Simulation summary

| Crystal | Space group | Functional | Remark | ΔH_mix relative to LiAg3TiSe4 (P-43m) and LiAg3TiS4 (P-43m) [meV/atom] |
|---|---|---|---|---|
| Ag3 Li1 S3 Se1 Ti1 | R3m | GGA-PBEsol | doubtful: the cell and its end members may not have kept one structure | -0.626 |
| Ag3 Li1 S1 Se3 Ti1 | R3m | SevenNet-0+D3(BJ) (machine-learned potential) | doubtful: the cell and its end members may not have kept one structure | -8.709 |